Computed values

GaCuHfSc in F-43m, neutral Hf vacancy defect (VHf), 32-atom cell, from the pure elements / r2SCAN (remark: doubtful) / formation energy: 1.49 eV